Calculations on nitrogen at an interstitial site in 4H-silicon carbide (4H polytype, charge +2, spin 1/2, about Cs symmetry, nucleus: C with 4 Si at 1.84 to 1.90 Å, 2.73 Å from the atom with the most spin, mean of 2 alike) with HSE06 yield an A_iso(¹³C) of 8.01 MHz, a dipolar ¹³C hyperfine coupling constant T (A∥ = a_iso + 2T) of 2.94 MHz, an atomic spin population (Voronoi partitioning) of 0.023 electrons, a PAW-sphere s spin population of the atom of 0.002 electrons and a Np↑ − Np↓ in the atom's PAW sphere of 0.014 electrons.
Calculations on o-ZrO2 (Pca2₁, polar) with 1.56% of O sites vacant and uncompensated ((111) film, biaxial misfit strain -2%, Zr32O63 computational cell, one domain, axis 1 longest, P defined relative to fluorite and pointing along axis 3) with LDA (remark: not checked against measurements) yield a d33,eff of a clamped film along the film normal of -3.22 pm/V.
With CCSD(T)//ωB97X-D3(BJ), we obtain for the gas-phase dipolar dissociation e⁻ + Te(SiH3)2 → Te(SiH3)⁻ + SiH3⁺ + e⁻ (remark: not checked against measurements) a 0 K thermochemical threshold energy of 8.36 eV.
With ωB97M-V//ωB97X-D3(BJ), we obtain for CH2Cl⁺ formation from gaseous CH2ClI⁺ by neutral loss of I (remark: not checked against measurements) a ΔE_diss(0 K) of 1.03 eV.
Calculations on dissolved Rh in TiSi2 [Fddd] (rich limits set by the pure elements or spontaneous vacancies, ignoring other compounds) with optB86b-vdW on r2SCAN geometries (remark: the same calculation in r2SCAN missed its lab check; this route is in doubt) yield an activation energy for Ti-vacancy-mediated diffusion at equilibrium under Ti-rich conditions, referenced to the most stable site of 7.99 eV, an equilibrium activation energy for diffusion by the Si vacancy mechanism, relative to its most stable site (Ti-rich limit) of 1.90 eV, an equilibrium activation energy for diffusion by the Ti vacancy mechanism, relative to its most stable site (Si-rich limit) of 5.79 eV and an activation energy for Si-vacancy-mediated diffusion at equilibrium under Si-rich conditions, referenced to the most stable site of 4.65 eV.
Calculations on Si-H scission by OH⁻ (aq., Si(GeH3)3-H cluster for SiGe) (3 added explicit waters, c(etchant) = 1 mol/L, along the associative path) with LC-ωPBE-D3(BJ)/SMD//B3LYP-D4 (remark: this method missed its lab check; the change with temperature is unreliable) yield a log10 of the per-bond transition state theory rate in s⁻¹ at 80 °C in 1 M etchant of -1.6.
With r2SCAN, we obtain for the 18 Zn atoms in amorphous In-Ga-Zn oxide (In:Ga:Zn = 2:1:1) (defect-free, quenched sample 3) (remark: not checked against measurements; a learned potential made the glass) a mean initial-state Zn 1s BE shift of the 15 atoms with 4 O nearest neighbors (vs. the overall Zn mean) of -0.02 eV.
Calculations on gaseous Mn2(CO)10 (name: dimanganese decacarbonyl) with binary-encounter-Bethe (BEB) theory on Hartree-Fock orbitals with an ωB97M-V threshold (remark: not checked against measurements; its ionization threshold is unsure; Hartree-Fock's electronic state may differ from DFT's) yield a total electron ionization (EI) cross-section maximum of 29.8 Å² and an electron energy at the peak of the ionisation cross section of 104 eV.
Calculations on the EI fragmentation SbH2(NH2) + e⁻ → [NH2]⁺ + SbH2 + 2e⁻ (gas phase) with CCSD(T)//ωB97X-D3(BJ) (remark: not checked against measurements) yield a 0 K thermochemical threshold energy of 13.67 eV.
Calculations on Ni on Ru's site at the antiphase boundary on (112) in RuAl [Pm-3m] (with a shift of 1/2[11-1], after sliding sideways from the ideal structure) with RPBE on r2SCAN geometries (remark: not checked against measurements) yield an E_seg at the site nearest the fault plane, negative for binding of 0.245 eV and a minimum segregation energy among sites near the fault, negative if attractive of 0.251 eV.
Calculations on a vacuum-separated HfO2 (001) slab containing 6 cation planes and constructed from the non-centrosymmetric orthorhombic structure (space group Pca2_1) (ε_biaxial = -3%, bare slab, polar axis ∥ [001], +/− faces defined by as-cut P) with LDA on r2SCAN+rVV10 geometries (remark: not checked against measurements; the film left that phase as it relaxed, and what it became depends on the search) yield a slab excess energy over the equally strained bulk, divided by the combined area of both faces of 1.925 J/m^2, an energy relative to the unstrained bulk monoclinic (P21/c) phase of 594.1 meV per cation and a vacuum level offset ΔE_vac (positive polar face minus negative polar face) of -0.01 eV.
With PBEsol on HSE06 geometries, we obtain for a carbon–gold defect pair (C_{Si}–Au_{Si}) in silicon (Si) (charge 0, spin 1/2, about Cs symmetry, nucleus: Si with 4 Si at 2.35 to 2.38 Å, 7.63 Å from the atom with the most spin, mean of 2 alike) (remark: the isotropic part lacks core polarization) a ²⁹Si isotropic hyperfine coupling constant of -13.2 MHz and a ²⁹Si anisotropic HFCC A_aniso (A∥ = A_iso + 2A_aniso) of -2.01 MHz.
Calculations on the reaction Al(SiH3)(g) + e⁻ → Al⁺(g) + SiH3⁻(g) + e⁻ with B2GP-PLYP-D3(BJ)//ωB97X-D3(BJ) (remark: not checked against measurements) yield a 0 K thermochemical threshold energy of 7.02 eV.
With scalar-relativistic r2SCAN, we obtain for a single gas-phase pair of neutral Cd and Ir atoms (lowest-energy electronic solution found) an energy gap between the two lowest electronic configurations found at 0.4 Å of 0.04 eV, an energy gap between the two lowest electronic configurations found at 0.45 Å of 0.33 eV, an energy gap between the two lowest electronic configurations found at 0.8 Å of 0.94 eV, an energy gap between the two lowest electronic configurations found at 0.9 Å of 0.33 eV, an energy gap between the two lowest electronic configurations found at 1 Å of 0.12 eV and an energy gap between the two lowest electronic configurations found at 1.1 Å of 0.17 eV.
Calculations on the gas-phase dissociation Nb(vinyl)Cl4 → Nb(vinyl)Cl3 + Cl with PBE0-D3(BJ)//ωB97X-D3(BJ) (remark: not checked against measurements) yield a D_0 of 3.11 eV.
Calculations on Co(OH)4(H2O)2⁻ (aq) (oct., spin mult. 1) with ωB97M-V/SMD//B3LYP-D4 with no outer waters yield a Co charge in Knizia's intrinsic atomic orbital scheme of 1.44 e, an average net charge per water ligand from IAO population analysis of 0.11 e, a mean IAO partial charge on the OH ligands of -0.67 e and an IAO charge on the most positive H of 0.425 e.